{"formula": "cubic V2CoNi3Sn2", "sg": "No. 224", "xc": "SCAN", "remark": "doubtful: it includes the strain energy of another functional's geometry", "ΔHf [eV per atom]": -0.14}
{"formula": "GaAs", "sg": "R-3m", "case": "(0001) surface, 6.7 Å film", "xc": "r²SCAN", "calculated Eg [eV]": 1.08, "measured": "bulk GaAs (F-43m): band gap 1.43 eV (bulk)"}
{"formula": "CsGaS2-mC16 (001)", "case": "8.3 Å film", "xc": "vdW-DF-cx", "remark": "doubtful: it includes the strain energy of another functional's geometry", "γ_surf [J m-2]": 0.48}
{"formula": "cubic rhenium(VI) oxide", "sg": "No. 221", "case": "Cl(O), 1 in 24", "xc": "SevenNet-l3i5 (machine-learned potential)", "substitutional energy [eV]": 2.43}